Crystal; Symmetry; Case; Method; Remark; Formation energy with the Fermi level at midgap [eV]
orthorhombic perovskite scandium aluminate; -; Al vacancy, Δμ at the growth limit of lowest defect ΔH_f; r²SCAN with HSE06 band edges; -; 0.43
BaMo4O8(PO4)2; I-42m; Mo vacancy, in the growth that favours it most; r²SCAN with HSE06 band edges; -; 4.55
InSiS3; C2/m; O on S's site, site 4i at 0.31 0 0.11, in the growth that favours it most; r²SCAN+rVV10 with HSE06 band edges; further charges may be stable; 1.06
MgZnSe2; Pna21; interstitial Se, in the growth that favours it most; r²SCAN+rVV10 with HSE06 band edges; -; 1.72